Calculated properties

crystal  symmetry  case  functional  remark  result  measured
tetragonal In₂BAlN₄  No. 82  -  r²SCAN  -  mean electron mass 0.23 m_e  -
CsLiVO3  Cmcm  -  PBE+U  -  net moment 0.17 μB/atom  -
rhombohedral GaAlP₂  No. 160  +2.4% biaxial strain in the (0001) plane  GFN1-xTB (tight binding)  -  energy relative to the unstrained cell 11.41 meV/atom; mean in-plane stress, positive in tension 3.335 GPa  -
Al5P3As2  I-4m2  -  GGA-PBEsol  -  transverse speed of sound in a polycrystal 3.835 km/s; elastic Debye temperature 458.0 K  -
tetragonal MnO₂  No. 102  +1% uniaxial strain along [110], other dimensions held  GGA-PBE  -  mean electron mass 1.35 m_e  -
CuF₂  -  freestanding sheet, on the lattice of AgF2  GGA-PBEsol  -  net moment 0.31 μB/atom  -
GeSb2Se4  -  sheet  GGA-PBEsol  doubtful: the gap is so narrow that the bands may be crossed or inverted  calculated band gap 0.03 eV  -
tetragonal In₂AlP₃  No. 119  -  GW (G0W0@PBE)  -  calculated smallest direct gap 1.791 eV  -
rhombohedral TlBiTe₂  No. 166  -  GGA-PBE  -  energy of formation -0.31 eV/atom  -
rhombohedral RuCoSi₄  No. 166  at 2.5 GPa  DFT-LDA  -  density of states within about 0.2 eV of the Fermi level 0.348 states/eV per atom  -
rhombohedral BiFeO3  R3c  -  r²SCAN  -  largest spin moment on one atom 3.761 μB  ordered moment 3.75 μB (R3c, for Fe)
tetragonal InAlSb₂  No. 115  -  r2SCAN+rVV10  -  bulk modulus 52 GPa  -
hexagonal InS  No. 194  on the lattice of InSe  HSE06@PBE  -  calculated band gap 1.10 eV  unstrained InS (β, orthorhombic, Pnnm): band gap 2.07 eV (indirect)
CeRhCd2In3  P-4m2  +3% biaxial strain in the (100) plane, other dimensions held  GGA-PBEsol  -  mean distance to the nearest neighbour 2.898 Å; shortest distance from Rh to its first shell of neighbours 2.715 Å; longest distance from Rh to its first shell of neighbours 2.820 Å  -
monoclinic ZrTiSi₂  No. 11  -  GGA-PBEsol  -  energy of formation -0.91 eV/atom  -
cubic VIr₃  No. 221  -  MACE-MPA-0 (machine-learned potential)  without LO-TO splitting  top optical phonon 184 cm-1  -